{"compound": "Si3Ge (P-4m2) with In on 6.25% of the Ge sites (7.5×10²⁰ cm⁻³)", "system": "ordered alloy, periodic array of neutral dopants, at the undoped r2SCAN lattice, no spin-orbit coupling", "method": "TASK on r2SCAN geometries", "remark": "the same calculation in HSE06 missed its lab check", "Drude effective mass for an equal density of holes in the rigid bands of the undoped host [mₑ]": 0.315, "unscreened plasma frequency ħω_p (rigid-band model of the undoped host, same hole density) [eV]": 1.82}
{"compound": "HZO", "space_group": "Cmmm", "system": "Ti atom occupying a Zr lattice site", "method": "HSE06 hybrid DFT", "shortest Ti–O separation, defect charge +2 [Å]": 1.83, "Ti displacement from the ideal lattice site, charge state +2 [Å]": 0.32, "shortest Ti–O separation, defect charge -1 [Å]": 2.03, "Ti displacement from the ideal lattice site, charge state -1 [Å]": 0.02, "shortest Ti–O separation, defect charge -2 [Å]": 2.16, "Ti displacement from the ideal lattice site, charge state -2 [Å]": 0.00}
{"compound": "loss of one H atom from adsorbed CH3CHCH2 to the N/Ti-terminated TiN(100) surface, leaving CH3CCH2* and H*", "method": "harmonic transition-state theory on rev-vdW-DF2", "remark": "this method missed its lab check on barriers", "200 °C forward rate constant, log10(k/s⁻¹)": -1.8, "300 °C forward rate constant, log10(k/s⁻¹)": 0.7, "400 °C forward rate constant, log10(k/s⁻¹)": 2.4, "log10 of the backward rate constant in site⁻¹ s⁻¹ at 300 °C and unit coverages": 8.7, "log10 of the fraction of gas-phase collisions with the surface that lead to reaction at 300 °C": -11.5}
{"compound": "the Al vacancy on Al-terminated D022 Al3V(101)", "system": "ideal cut, lowest-energy termination", "method": "r2SCAN meta-GGA", "remark": "not checked against measurements; a lower form of the defect may exist; uses lower magnetic states in which it wasn't relaxed; this ideal face wouldn't be stable in equilibrium", "E_f^eff at 300 °C (relative to stoichiometric bulk) [eV]": 0.32}
{"compound": "decomposition of SiH2Cl* into SiHCl* and H* over the Mo/Si-terminated (110) facet of MoSi2 in its tetragonal phase", "method": "r2SCAN+rVV10//rev-vdW-DF2", "remark": "the same calculation in rev-vdW-DF2 missed its lab check", "forward activation barrier from the adsorbed reactant [eV]": 0.23}
{"compound": "N_Al defect 2.2 Å beneath the Al/Rh-terminated (110) surface of RhAl", "system": "N moves off-site on relaxation", "method": "BEEF-vdW on rescaled rev-vdW-DF2 geometries", "remark": "the same calculation in rev-vdW-DF2 missed its lab check on pure metals", "formation energy of substitutional N at the Al site relative to NH3(g) − 3/2 H2(g) and Al(s) [eV]": 5.21, "segregation energy E_seg with respect to the same type of site at a depth of 4.3 Å (negative if this site is favoured) [eV]": -0.64}
{"compound": "gas-phase dissociative ionization e⁻ + TaCl3(OMe) → TaCl2(OMe) + Cl⁺ + 2 e⁻", "method": "PBE0-D3(BJ)//ωB97X-D3(BJ)", "remark": "not checked against measurements", "thermochemical threshold E_th(0 K) [eV]": 17.32}
{"compound": "amorphous indium gallium zinc oxide with an atomic ratio of In:Ga:Zn = 3:1:2", "system": "Ga atom (bonded to 4 O; 3.42 Å from the defect) at an O vacancy holding two H (charge +2; as one H on metal and a hydroxyl; the missing O was bonded to 4 In; nearest metals In at 2.0 Å, In at 2.2 Å, In at 2.3 Å, In at 2.5 Å and Ga at 3.5 Å)", "method": "r2SCAN meta-GGA", "remark": "not checked against measurements; a learned potential made the glass; includes a lasting rearrangement of the glass; without the cell's charged background, about 0.2 eV higher per unit of positive charge; with the core hole its sign may differ", "ΔE_B(Ga 1s, initial state) with respect to the pristine-film Ga average [eV]": 0.21, "initial-state chemical shift of the Ga 1s XPS binding energy from the same atom's defect-free value [eV]": 0.28}
{"compound": "a free-standing (001) film of 6 cation layers cut from monoclinic (P21/c) HfO2", "system": "2×1 cell, bare, doped with 2 Al for Hf and 1 O vacancy per 53 Å² cell, dopants in the middle layers", "method": "one-shot HSE06 on r2SCAN+rVV10 orbitals and geometries", "remark": "not checked against measurements", "dissolution energy of α-Al₂O₃ in the host, with monoclinic HfO2 expelled [eV per Al]": 1.234}
{"compound": "hydroxylated monoclinic HfO2(-111), with 2.3 terminal OH, 2.3 bridging OH and 2.3 H2O per nm²", "system": "surface Hf atom (bonded to 6 O, and to O of the adsorbate; 1.9 Å below the adsorbate-free surface's top heavy atom) beside reacted acetic acid (split into C2H3O2 (on Hf) and H (on O)), coverage 0.76 per nm²", "method": "PBEsol ΔSCF on r2SCAN+rVV10 geometries", "remark": "its lab check passed, but had no case like this; other products may be lower; less sure for a transition metal in a compound", "Hf 4f7/2 core-level shift with respect to the substrate line [eV]": 0.17}
{"compound": "β-Si3N4(0001) with 6.0 F and 6.0 NH per nm²", "system": "surface F atom (bonded to Hf of the adsorbate; accepting an H bond from N; 0.6 Å above the adsorbate-free surface's top heavy atom) beside reacted Hf(OMe)4 (turned into C4H12FHfO4 (with F from the slab, on Si)), adsorption density 0.67 nm⁻²", "method": "HSE06 ΔSCF on r2SCAN+rVV10 geometries", "remark": "its lab check passed, but had no case like this; other products may be lower", "F 1s XPS peak position on a binding-energy scale zeroed at the adsorbate-free surface's vacuum level and calibrated with one measured line [eV]": 689.29}
{"compound": "Al2O3 on As-terminated In0.5Ga0.5As(001)", "system": "added O atom (bonded to 1 H at 0.97 Å, 1 Ga at 1.93 Å and 1 In at 2.45 Å; 2.9 Å into the In0.5Ga0.5As from the interface) at O on As's site with added H (charge +2; 3.0 Å into the In0.5Ga0.5As from the interface) in a stack", "method": "HSE06 hybrid DFT", "remark": "one small model of the interface; the alloy is an ordered stand-in", "IAO partial charge on O in the ground state [e]": -0.75}
{"compound": "gallium nitride", "space_group": "P6_3mc", "system": "P substituting for N at an extrinsic stacking fault (ESF) on (0001), in the q = 0 charge state", "method": "PBEsol on r2SCAN geometries", "remark": "not checked against measurements", "E_seg at the site nearest the fault plane, negative for binding [eV]": -0.066, "ΔE_seg (most favorable site near the fault, negative = segregation favored) [eV]": -0.074}
{"compound": "atomic F adlayer on Hf/N-terminated HfN(100)", "system": "1.03 nm² surface supercell", "method": "r2SCAN+rVV10//rev-vdW-DF2", "remark": "not checked against measurements; the surface itself rearranges; the program warned about an electronic state; may be far too high, as forms that rebuild the surface were set aside", "average formation energy per adsorbate at a coverage of 19.5 nm⁻², relative to gas-phase F2 [eV]": -4.59}
{"compound": "InAs", "space_group": "F-43m", "system": "Sc on In's site at the antiphase boundary on (110), after sliding sideways from the ideal structure, charge 0", "method": "r2SCAN meta-GGA", "remark": "not checked against measurements", "E_seg at the site nearest the fault plane, negative for binding [eV]": 0.725, "ΔE_seg (most favorable site near the fault, negative = segregation favored) [eV]": -0.032}
{"compound": "amorphous indium gallium zinc oxide with an atomic ratio of In:Ga:Zn = 5:1:3", "system": "O atom (bonded to 3 In and 1 Zn; 2.51 Å from the defect) at interstitial H (charge -1; as a hydroxyl; nearest metals Zn at 2.5 Å, Zn at 2.6 Å, Zn at 2.6 Å, In at 2.9 Å and In at 2.9 Å)", "method": "HSE06 on r2SCAN geometries", "remark": "such values missed their lab check; a learned potential made the glass; metals trap two of the electrons, and in HSE06 such forms are almost never as stable as charge +1; includes a lasting rearrangement of the glass", "C_Q(¹⁷O) [MHz]": 1.87}